Formula  System  Theory  Remark  Quadrupole coupling C_Q of ⁶⁷Zn [MHz]  Field-gradient asymmetry η
amorphous InGaZnO₄ with a low mass density of 5.24 g cm⁻³  Zn atom (bonded to 4 O; 2.94 Å from the defect) at interstitial H (charge -1; as H on metal; nearest metals Ga at 1.6 Å, In at 2.7 Å, Ga at 2.7 Å, Ga at 2.9 Å and Zn at 2.9 Å)  DFT (r2SCAN)  such values missed their lab check; a learned potential made the glass; usually not the lowest form at this charge  32.6  0.42